At the HSE03 level, a chalcopyrite ZnGeP2(110) slab (7.8 Å film) shows a calculated lowest direct bandgap of 1.603 eV. In the lab, bulk ZnGeP2 (chalcopyrite, I-42d) shows a smallest direct gap of 2.37 eV (298 K). According to PBE, a nanosheet of Bi3Sb3Se5S4 has an ionisation energy of 5.69 eV. At the r²SCAN level, a neutral Ga-on-In antisite (site 1 of 3) in In3Ga2AlN6 [Cm] (36-atom cell, from the pure elements) shows an energy of formation of -1.31 eV. According to r2SCAN+rVV10, a rhombohedral ordered In0.25Ga0.5Al0.25Sb(11-20) slab [R3m] (4.4 Å film) has an electron affinity χ of 3.77 eV. At the PW91 level, a sheet of PtPI [P3m1] (4 layers) shows a calculated energy gap of 0.00 eV. At the PBEsol level, R8 Ge [R-3] shows a cell length a of 9.847 Å and a c-axis length of 5.859 Å. According to PBE, Bi3SbAsO4Cl [P1] has a mean atomic volume of 19.7 Å3/atom. According to PBE, O at the N position (O_N) in orthorhombic Ti2CN [Imm2] (25% O) has a DOS within ~0.4 eV of EF of 0.634 states/eV per atom. According to revTPSS, tetragonal Ni4HfAs2 [P42/mnm] has a DOS within ~0.4 eV of EF of 0.704 states/eV per atom. According to MACE-MPA-0 (machine-learned potential), monoclinic ordered Mg0.5Cd0.5SnO3 [Cm] has a shear modulus (VRH average) of 27.00 GPa, a Hill Young's modulus EH of 71.31 GPa, a max. Γ phonon freq. (computed cell) of 630.3 cm⁻¹, a VRH Poisson's ratio of 0.321, a longitudinal wave velocity of the polycrystalline aggregate of 4.207 km/s and a transverse elastic wave velocity in the polycrystal of 2.162 km/s. At the LDA level, a neutral Sc monovacancy (V_Sc) in orthorhombic AlSc2N3 [Immm] (30-atom cell) (remark: doubtful) shows a net spin magnetization integrated over the cell of 0.000 Bohr magnetons and a maximum local spin moment of 0.000 Bohr magnetons. At the PBEsol level, a rhombohedral BiPbAg2Li4(11-20) slab [R3m] (7.1 Å film) shows a surface formation energy of 0.66 J m-2.